First-principles data

Cl5 Cs2 Dy1 (Pnma, No. 62)
functional: r2SCAN+rVV10 shifted to the HSE06 gap
long-wavelength index of refraction: 1.69
ε_∞: 2.85
refractive index at a wavelength of 589 nm: 1.71
double refraction at long wavelengths: 0.006
birefringence Δn at 589 nm: 0.007
ν_d: 44

Ca1 Cr1 La1 Mo1 O6 (Pc, No. 7)
functional: r2SCAN+U
zz component of the Mo electric-field-gradient tensor in its principal axis system: -11.4 ×10²¹ V/m²
asymmetry parameter of the electric field gradient at Mo: 0.22
magnitude of e²qQ/h at the Mo site: 6.06 MHz
Mo NQR frequency ν_NQR (highest line): 1.80 MHz